First-principles data

SevenNet-l3i5 (machine-learned potential) predicts that TlCu₇O₄ in C2/m, No. 12 (remark: doubtful: it relaxed to a cell whose proportions differ from the given one's by over 8%) has a volume per atom of 14.2 Å^3/atom.
DFT (r2SCAN) gives V3GaC in Cmcm (at 1.5 GPa) a volume per atom of 11.9 Å^3/atom.
MACE-MPA-0+D3(BJ) (machine-learned potential) predicts that IBr₃ in P-1, No. 2 (3 GPa) has a volume per atom of 30.5 Å^3/atom.
hybrid DFT (HSE06) predicts that Ti₂VRuN₄ in P-6m2, No. 187 has a volume per atom of 9.3 Å^3/atom.
PET-OMAD-S (machine-learned potential) predicts that BaSr₃O₈ in Fmmm, No. 69 (under uniaxial strain of -3% in the [001] direction) has a volume per atom of 15.3 Å^3/atom.
HISS gives Ca₃Ag₂Ga in P4/mmm, No. 123 (-2% isotropic strain within the (100) plane) a volume per atom of 25.5 Å^3/atom.
DFT (r2SCAN) predicts that Ta₂VRu₃ in P6₃/mmc, No. 194 has a volume per atom of 15.2 Å^3/atom.
DFT (PBEsol) gives Cd2PtSn in Cmc21 (+1% uniaxial strain along [001]) a volume per atom of 20.3 Å^3/atom.
DFT (r2SCAN) predicts that Mn₃Fe₆Co₂Ni₄ in P-1, No. 2 (remark: doubtful) has a volume per atom of 11.9 Å^3/atom.
hybrid DFT (HSE06) gives Pb₅HgSe₆ in C2/m, No. 12 (+1.5% isotropic strain within the (001) plane) a volume per atom of 28.8 Å^3/atom.
DFT (r2SCAN) gives LaLuNi4Ga2 in P-6m2 a volume per atom of 16.8 Å^3/atom.
hybrid DFT (HSE06) gives monoclinic Nb₁₂WO₃₃ (-1% isotropic strain within the (100) plane) a volume per atom of 13.6 Å^3/atom.